First-principles data

r2SCAN ΔSCF on r2SCAN+rVV10 geometries gives a surface Hf atom (bonded to 6 O, and to Se of the adsorbate; 1.8 Å below the adsorbate-free surface's top heavy atom) beside intact adsorbed H2Se on hydroxylated monoclinic HfO2(-111), with 2.3 terminal OH and 2.3 bridging OH per nm² (coverage 0.76 per nm²) (remark: its lab check passed, but had no case like this; at best metastable, as a reacted form is lower; less sure for a transition metal in a compound) a ΔE_B(Hf 4f7/2) relative to the substrate line of 0.13 eV, an initial-state term of ΔE_B(Hf 4f7/2) relative to the substrate line of 0.12 eV and a ΔBE_final(Hf 4f7/2) vs. substrate peak of 0.01 eV.